Simulation summary

[hybrid DFT (HSE06)] VI2 (space group R-3m, rhombohedral): calculated Eg^dir = 3.66 eV
[DFT (PBE)] SrCa5Sn3 (space group P3m1): ΔHf = -0.61 eV/atom